r²SCAN+rVV10 gives an isolated C atom on unsupported graphene containing an SW(55-77) defect (remark: r2SCAN+rVV10 missed the one such barrier measured; bonds of the sheet break open; only between two bound sites, not for getting free; leaving the opening costs more; changing places with one of the sheet's atoms may be far easier) a crossing barrier through the membrane from the deepest minimum of 3.19 eV. r²SCAN+rVV10 on rev-vdW-DF2 geometries predicts that single Re atom on freestanding 1H-NbS₂ monolayer with one S vacancy in the top S layer (remark: not checked against measurements; noisy, as this method makes the sheet falsely magnetic) has an out-of-plane migration barrier through the layer, starting at the deepest site of 1.88 eV.